First-principles data

A neutral Se self-interstitial (Se_{i}) in Zn3Cd3S4Se2 [P1] (36-atom cell, chemical potentials of the pure elements) was studied in r²SCAN, where its defect formation energy equals 1.72 eV.
the ZnRaPF (1 0 1) surface [P4/nmm] (7.6-Å-thick slab) was studied in HSE, where its E_surf equals 0.52 J m⁻².